According to transition-state theory on r²SCAN+rVV10, the reaction O-H* + Ru(tmm)(CO)3 → O-Ru(CO)3(tmm·H)* (Ru(tmm)(CO)3 = tricarbonyl(trimethylenemethane)ruthenium) at a full inhibitor layer of 1,2,4-triazole (bound by triazole + OH* → C2H2N3* + H2O; 3.4 per nm²), less one molecule per cell, on amorphous SiO2 with 4.1 OH per nm² (1.45 nm² cell, gas at 10 Pa) (remark: not checked against measurements; one patch of a glass that a learned potential made; the slab has a lower form; with estimated vibrations) has an activation energy for reaction out of the adsorbed state from the Arrhenius equation at 250 °C of 1.45 eV, a base-10 logarithm of the Arrhenius A factor for reaction from the adsorbed precursor state in s⁻¹ at 250 °C of 12.8, a log10 of the surface reaction rate constant relative to the adsorbed state, k in s⁻¹, T = 250 °C of -1.2, a decadic logarithm of the reverse reaction rate constant, k in s⁻¹, at 250 °C of 2.4 and a log10 of the gross forward rate per site in s⁻¹ at 250 °C, not corrected for the reverse reaction of -9.3.